Computed values

| Compound | System | Theory | Remark | Result |
|---|---|---|---|---|
| the reaction N2H4* → NH2NH* + H* on Rh(111) precovered with 1.3 hfac per nm² | 1.57 nm² cell, hfac: hexafluoroacetylacetonate | optB88-vdW//rev-vdW-DF2 | the same calculation in rev-vdW-DF2 missed its lab check on clean surfaces' barriers | ETS − EIS, with the adsorbed reactant as initial state 1.11 eV; Ea,rev (from separately adsorbed products) 1.16 eV |
| the reaction AlF2I* → AlFI* + F* on Al-terminated Ni2Al3(10-11) | - | harmonic transition-state theory on optB88-vdW//rev-vdW-DF2 | the same calculation in rev-vdW-DF2 missed its lab check on barriers | log10 k_fwd (s⁻¹) at 200 °C 6.6; log10 k_fwd (s⁻¹) at 300 °C 7.7; log10 k_fwd (s⁻¹) at 400 °C 8.6; log₁₀(k_−1/s⁻¹), reverse step, per site with θ = 1 for each reacting adsorbate, T = 300 °C 10.0; log10 of the reaction probability per incident gas molecule at 300 °C 0.0 |
| gallium nitride | In-Mn pair (In_Ga–Mn_Ga), charge +2, spin 1, about C1 symmetry, nucleus: Ga with 4 N at 1.92 to 2.03 Å, 3.19 Å from the atom with the most spin | PBEsol on HSE06 geometries | - | ⁶⁹Ga quadrupolar coupling constant CQ 26.3 MHz; net spin within the atom's Voronoi cell 0.009 electrons |
| product complex of the gas-phase ligand exchange Ru(C2H5)Cp(CO)2 + TiCl4 → RuCpCl(CO)2 + Ti(C2H5)Cl3 | singlet | ωB97X-D3(BJ) | - | Ti-C internuclear distance for the bond formed in going from reactants to products 2.05 Å; Mayer bond order of the Ti–C bond formed in the reaction 1.15 |